Within PBEsol, CoCu (P-6m2) is found to have an elastic constant C11 of 327.5 GPa, an elastic constant C12 of 178.8 GPa, an elastic constant C13 of 104.3 GPa, an elastic constant C33 of 335.0 GPa and an elastic constant C44 of 53.79 GPa.